When Zn-W co-doped h-BN-like GaN (6.25% Zn, 2.08% W of cation sites), constrained to be planar (stress-free, one quasi-random Ga44Zn3WN48 cell) is calculated with HSE06 on r2SCAN+rVV10 geometries (remark: this method missed its lab check), the theoretical VBM–CBM gap (counting any defect levels) is 2.46 eV.

When the etch step (*O)2SiF2 + H2O(g) → (*O)SiF2(OH) + *OH (H2O breaking the Si-O back bond; once the site has reacted with 2 HF) on bare α-quartz SiO2(0001), closed by siloxane bridges (1.44 nm² cell) is calculated with RPBE//r2SCAN+rVV10 (remark: r2SCAN+rVV10 missed its lab check on barriers), the intrinsic barrier from the adsorbed state is 1.28 eV, the transition state energy with respect to the separated reactants is 1.30 eV and the reverse barrier is 1.12 eV.

We ran DFT-HSE06 on an O interstitial near where Al₂SiO₅ meets the (0001) face of GaN (1.3 Å into the GaN from interface 2, the N face, (000-1), of GaN against Al2SiO5, bonded to 4 Ga at charge +2, bonded to 3 Ga at charge -2) (remark: one site in one model; this method missed its lab check) and found that its Fermi-contact term A_iso for N-14, atom of highest spin density, q = +1 is 39.4 MHz.

When an O atom (bonded to 1 In and 2 Ga; 3.59 Å from the defect) at interstitial H (charge +1; as a hydroxyl; nearest metals Ga at 2.3 Å, Ga at 2.6 Å, In at 2.7 Å, Zn at 3.0 Å and Ga at 3.2 Å) in amorphous indium gallium zinc oxide with an atomic ratio of In:Ga:Zn = 1:4:1 is calculated with DFT-r2SCAN (remark: not checked against measurements; a learned potential made the glass; without the cell's charged background, about 0.2 eV higher per unit of positive charge; with the core hole its sign may differ), the O 1s BE shift (initial state only) vs. mean O BE of the defect-free film is -0.33 eV and the ΔE_B(O 1s, initial state) with respect to the same site in the defect-free cell is 0.16 eV.

We ran DD-PBE0 on HSE06 geometries on a Ti_{Hf}-Sn_{Hf} pair in monoclinic hafnium oxide (charge +1, spin 1/2, about C1 symmetry, nucleus: O with 1 Sn at 2.03 Å and 2 Hf at 2.07 to 2.18 Å, 2.8 Å from the atom with the most spin) and found that its isotropic part of the ¹⁷O hyperfine tensor is -3.44 MHz, its anisotropic ¹⁷O hyperfine coupling constant b (A∥ = a + 2b) is -5.00 MHz, its ¹⁷O NQCC is -4.18 MHz and its integrated spin magnetization in the atom's Voronoi volume is 0.026 electrons.

We ran one-shot HSE06 on r2SCAN+rVV10 orbitals and geometries on a free-standing (-111) film of 6 cation layers cut from monoclinic (P21/c) ZrO2 (bare, doped with 2 Dy for Zr and 1 O vacancy per 44 Å² cell, dopants in the second cation layer) (remark: the same calculation in r2SCAN+rVV10 missed its lab check; includes a move of the O vacancy to the surface) and found that its segregation energy of Dy from the film's middle, negative if favorable is -0.508 eV per Dy.

When an O atom (neighbours Ga at 2.04 Å (which has 5 O), In at 2.07 Å (5 O), In at 2.24 Å (4 O), In at 2.27 Å (5 O); 2.57 Å from the defect) at an O vacancy holding one H (charge -1; as H on metal; the missing O was bonded to 4 In; nearest metals In at 2.1 Å, In at 2.2 Å, In at 2.3 Å, In at 2.4 Å and Ga at 2.7 Å) in amorphous oxide of In and Ga in the atomic ratio 2:1 is calculated with r2SCAN ΔSCF (remark: not checked against measurements; a learned potential made the glass; it may ionize in a larger cell; metals trap two of the electrons, and in HSE06 such forms are almost never as stable as charge +1; without the cell's charged background, about 0.2 eV higher per unit of positive charge), the E_B(O 1s) − ⟨E_B(O 1s, defect-free film)⟩ is -0.04 eV.

We ran DFT-HSE06 on a Ge atom (bonded to 2 Si at 2.41 Å and 1 Ge at 2.58 Å; 2.1 Å from the defect's centre; 0.6 Å into the Si0.5Ge0.5 from the interface) at a Ge vacancy (charge 0; 2.1 Å into the Si0.5Ge0.5 from the interface) in a stack of coherently strained Si₀.₅Ge₀.₅ on (001) silicon (remark: one small model of the interface) and found that its ground-state intrinsic atomic orbital (IAO) charge on the germanium atom is -0.07 e.

We ran rev-vdW-DF2//r2SCAN+rVV10 on WCl5 adsorbed on bare InP(110) (coverage 0.68 per nm², intact) (remark: the same calculation in r2SCAN+rVV10 missed its lab check) and found that its binding energy to the surface (negative if bound) is -1.83 eV.

We ran G0W0@ωB97X-D3(BJ)//ωB97X-D3(BJ) on gaseous Ti(MeCp)Cl3 (name: trichloro(methylcyclopentadienyl)titanium) (remark: not checked against measurements) and found that its ionisation energy of occupied level 7, counted from the highest, degenerate levels grouped is 13.4 eV, its ionisation energy of occupied level 8, counted from the highest, degenerate levels grouped is 13.8 eV, its ionisation energy of occupied level 9, counted from the highest, degenerate levels grouped is 14.2 eV, its ionisation energy of occupied level 10, counted from the highest, degenerate levels grouped is 14.4 eV, its ionisation energy of occupied level 11, counted from the highest, degenerate levels grouped is 14.7 eV and its ionisation energy of occupied level 12, counted from the highest, degenerate levels grouped is 15.3 eV.

When the reaction Mo(CO)6 → Mo(CO)5* + CO* (dissociative adsorption) on pristine Ta(110) surface (1.23 nm² cell) is calculated with RPBE//r2SCAN+rVV10 (remark: r2SCAN+rVV10 missed its lab check on barriers; a higher saddle may lie on the way; the saddle covers only a later part of the step; the saddle may be that of another motion), the forward reaction barrier from the adsorbed state is 1.41 eV and the E_TS relative to separated reactants is -4.22 eV.

We ran RPBE ΔSCF on r2SCAN+rVV10 geometries on an Al atom (in a molecule with no bond to the surface; bonded to 3 C) of intact adsorbed AlEt3 on Ru(0001) with 1 ML of H in fcc sites (coverage 0.99 per nm²) (remark: not checked against measurements; a charge-transfer final state, so the main line may lie higher) and found that its core-level Al 2p3/2 binding-energy shift (relative to Al bonded to 3 C in gaseous AlEt3, after adding the adsorbate-free surface's work function) is -1.80 eV.